Simulation summary

r2SCAN gives IrSi3As2 (P1) (at 300 K) a wavenumber below which vibrational modes carry 50% of the heat current of 63 1/cm and a wavenumber below which vibrational modes carry 90% of the heat current of 108 1/cm.

r2SCAN predicts that BaSi₂As₂ (#105) has a temperature derivative of the valence band maximum energy at room temperature without thermal expansion of 0.00 meV/K, a ZPR_v at fixed lattice constants of 7 meV and a VB edge energy shift ΔE_v at room temperature excluding lattice expansion of 6 meV.

r2SCAN gives monoclinic lanthanum disulfide (at 300 K) a median MFP of heat-carrying phonons of 19 nm, a median group velocity of heat-carrying phonons of 2.5 km/s and a median relaxation time τ of the heat carriers of 7.3 ps.

r2SCAN predicts that Ca₁₀(PO₄)₆Te (#147) (at 300 K) has a lattice thermal conductivity of 1.2 W/m-K, a phonon thermal conductivity of the isotopically pure crystal of 1.2 W/m-K, a lattice thermal conductivity at a grain size of 100 nm of 1.2 W/m-K, a thermal diffusivity due to phonons of 0.55 mm²/s, a C_V/V of 2.20 MJ/(m³ K) and an anharmonic linewidth/frequency (heat-capacity-weighted, %) of 3.9.

r2SCAN predicts that Y-123 (yttrium barium copper oxide) has a dω_max/dP of 7.0 cm-1/GPa, a Grüneisen parameter of the highest-frequency mode of 1.48, a γ_min for phonon modes with ω ≥ 50 cm-1 of 0.91 and a bulk modulus of 121 GPa. As measured, it has a bulk modulus of 70.8 GPa (295 K, bulk YBCO with microcracks).

r2SCAN+rVV10 gives LaAuSb (P63/mmc) an orientation-averaged linear CTE (100 K) of 10.9 10⁻⁶/K, an orientation-averaged linear CTE (200 K) of 12.5 10⁻⁶/K, an orientation-averaged linear CTE (300 K) of 12.8 10⁻⁶/K, an orientation-averaged linear CTE (400 K) of 12.9 10⁻⁶/K, an orientation-averaged linear CTE (500 K) of 13.0 10⁻⁶/K and an orientation-averaged linear CTE (700 K) of 13.0 10⁻⁶/K.

r2SCAN gives GeF₃ (#225) a formation energy from the elements of -2.40 eV/atom.

r2SCAN predicts that CsVN2 (Fd-3m) (at 600 K) has a wavenumber below which vibrational modes carry 50% of the heat current of 219 1/cm and a wavenumber below which vibrational modes carry 90% of the heat current of 450 1/cm.

r2SCAN + spin-orbit coupling gives electrons in CuIn2PS2 (I-4m2) (remark: The undoped crystal's own electrons and holes change the coefficient by 10 μV/K or more up to 10¹⁸ per cm³ at 600 K and up to 10¹⁹ at 900 K, and the second set's often at heavier doping and lower temperature too. Those values hang on the gap, and on giving electrons and holes the same relaxation time. r2SCAN usually makes a gap too narrow. HSE06 gives these bands a gap of 0.97 eV) a 300 K Seebeck coefficient when doped to 1e+18 carriers per cubic centimeter of -174 uV/K, a 300 K Seebeck coefficient when doped to 1e+19 carriers per cubic centimeter of -63 uV/K and a 300 K Seebeck coefficient when doped to 1e+20 carriers per cubic centimeter of -24 uV/K.

r2SCAN and r2SCAN+rVV10 predicts that La₄N₂Te₂S (#12) has a high-frequency relative permittivity of 7.64, an ionic dielectric constant of 12.5, an index of refraction (n) of 2.76, a linear birefringence of 0.128, an optical reflectivity at photon energies below E_g of 0.220 and an α_e of 39.1 Å³ per formula unit.

HSE06 + spin-orbit coupling predicts that half-Heusler ScAuSn (#216) has a carrier concentration n = p in the undoped material at room temperature of 1.1e+18 per cm³, a carrier concentration n = p in the undoped material at 600 K of 1.5e+19 per cm³ and a carrier concentration n = p in the undoped material at 900 K of 4.6e+19 per cm³.

r2SCAN gives BaSc₂Si₃O₁₀ (#11) (at 300 K) an a-axis phonon thermal conductivity κ_ph of 4.4 W/m-K, a LTC along the b-axis of 3.5 W/m-K and a c-axis lattice thermal conductivity of 4.8 W/m-K.

r2SCAN gives RhAsSe (#198) a strongest infrared line wavenumber of 274 1/cm, an IR intensity of the most intense mode of 405 km/mol, a sum of infrared (IR) band intensities of 686 km/mol and a wavenumber of the highest-lying longitudinal polar phonon of 290 1/cm.

r2SCAN predicts that CuAu-ordered Ga₂SbAs has a hole polaron coupling constant α of 0.071 and a Frohlich parameter (electron) of 0.026.

r2SCAN predicts that DyPtSb (#216) has a mean phonon frequency ⟨ω⟩ for Dy atoms of 124 1/cm, a mean phonon frequency ⟨ω⟩ for Pt atoms of 93 1/cm and a mean phonon frequency ⟨ω⟩ for Sb atoms of 134 1/cm.

r2SCAN gives MnCr₂Se₂S₂ (#216) (at 600 K) a wavenumber below which vibrational modes carry 50% of the heat current of 44 1/cm and a wavenumber below which vibrational modes carry 90% of the heat current of 102 1/cm.